Computed values

Q: What does TM give for Ag2AuSb4 in No. 12 ((001) in-plane biaxial strain of +1%)?
A: The density of states within about 0.2 eV of the Fermi level is 0.501 states/eV per atom.